Simulation summary

Q: What does HSE give for monoclinic CuV₃O₈ [C2/m] (biaxially strained by -1% in the (010) plane) (remark: doubtful)?
A: The calculated band gap is 2.3 eV.

Task: estimate the PBE0 result for tetragonal Rb₅AgO₂Te [P4/mmm].
Answer: calculated band gap 3.1 eV

Q: What does HSE06+D3 give for MgSn2O3 [C2/m]?
A: The calculated band gap is 2.4 eV.

Task: estimate the HSE result for Cs3NaTe4 [Immm].
Answer: calculated band gap 1.0 eV

Q: What does HSE give for orthorhombic BaCaPb [Pnma] (biaxially strained by -1% in the (100) plane)?
A: The calculated band gap is 0.7 eV.

Task: estimate the SCAN result for trigonal MnScSb₂ [P3̄m1].
Answer: calculated band gap 0.0 eV

Task: estimate the r²SCAN result for tetragonal WCu₃ [I4/mmm].
Answer: calculated band gap 0.0 eV

Task: estimate the HSE result for Mg7Bi2 [P-31m] (on the lattice of In7Bi2).
Answer: calculated band gap 0.0 eV

Task: estimate the GGA-PBEsol result for cubic spinel ZnGa₂O₄.
Answer: calculated band gap 2.5 eV

Q: What does rMS-RPBEl give for trigonal InB₇P₆As₂ [P3m1] (biaxially strained by -0.8% in the (0001) plane)?
A: The calculated band gap is 0.0 eV.

Task: estimate the GGA-PBEsol result for Fe6TeSSe [Cm].
Answer: calculated band gap 0.0 eV

Q: What does GGA-PBEsol give for monoclinic BaYLiTe₃ [P2₁/m]?
A: The calculated band gap is 0.7 eV.

Task: estimate the HISS result for trigonal La₆Co₂Pt [P3̄1m] (fixed La₆Co₂Ni cell).
Answer: calculated band gap 0.0 eV

Task: estimate the r²SCAN result for B2CSe [I-42d].
Answer: calculated band gap 1.1 eV

Q: What does LDA give for tetragonal NiO₂ [I4₁/amd]?
A: The calculated band gap is 0.0 eV.

Task: estimate the LDA result for cubic FeRh₂Ge [Fm3̄m].
Answer: calculated band gap 0.0 eV